Sc3AlN4 (space group P4/mmm), -1.2% uniaxial strain along [110]
functional: GGA-PBE
remark: doubtful: so small a gap may close between the k-points
calculated energy gap: 0.06 eV

ZnHfO3 (space group R3c)
functional: PBE0@PBE
calculated energy gap: 6.22 eV

CuAu-type NaBi, at p = 1 GPa
functional: revPBE
calculated energy gap: 0.00 eV
experimental value: NaBi (L1_0, P4/mmm) at ambient pressure: band gap 0 eV (a metal, no gap)

Cu₆FeGeS₈ (space group F4̄3m), at p = 20 GPa
functional: SCAN
calculated energy gap: 0.00 eV